Calculated properties

TASK predicts that an interstitial H atom near the interface of SiO2 with GaN(1-100) (5.7 Å into the GaN from interface 1, bonded to 1 Ga + 1 N at charge +1, bonded to 3 Ga at charge -1) (remark: one site in one model; the same calculation in HSE06 missed its lab check) has a (+1/-1) charge transition level above the VBM of GaN of 2.34 eV.
hybrid DFT (HSE06) gives a Ga vacancy near the interface of Al2O3 on GaN(0001) (0.8 Å into the GaN from interface 1 (Ga-face (0001) GaN against Al2O3), site bonded to 3 N + 1 O) (remark: one site in one model; a metastable level; the defect moves or rebonds away from this site; includes a wider rearrangement of the stack; not converged with the cell's size; this method missed its lab check) a (+2/+1) charge transition level above the VBM of GaN of 1.95 eV, a (+2/+1) charge transition level below the CBM of GaN of 1.26 eV, a Fermi level above the amorphous Al2O3 VBM at which charge states +2 and +1 have equal formation energy of 2.37 eV, an E_C − E_t (+2/+1, a-Al2O3) of 3.07 eV and a (+2/-1) charge transition level above the VBM of GaN of 1.67 eV.
hybrid DFT (HSE06) predicts that interstitial H near the interface of Si3N4 on the polar faces of GaN (2.5 Å into the amorphous Si3N4 from interface 2, the N face, (000-1), of GaN against Si3N4, bonded to 1 N at charge +1, bonded to 1 Si at charge -1) (remark: one site in one model; one charge is only metastable; the H stays a proton, with its electrons on the stack's own atoms; this method missed its lab check) has a (+1/0) charge transition level above the VBM of GaN of 4.11 eV, a (+1/0) charge transition level below the CBM of GaN of -0.90 eV, a Fermi level above the amorphous Si3N4 VBM at which charge states +1 and 0 have equal formation energy of 3.76 eV and an E_C − E_t (+1/0, a-Si3N4) of 0.69 eV.
HISS predicts that interstitial H near the interface of pseudomorphic Al0.25Ga0.75N on GaN(0001) (0.1 Å into the Al0.25Ga0.75N from interface 2, the N face, (000-1), of GaN against Al0.25Ga0.75N, bonded to 1 Ga + 1 N at charge +1, bonded to 1 Al + 2 Ga at charge -1) (remark: one site in one model; the same calculation in HSE06 missed its lab check) has a (+1/-1) charge transition level above the VBM of GaN of 3.23 eV.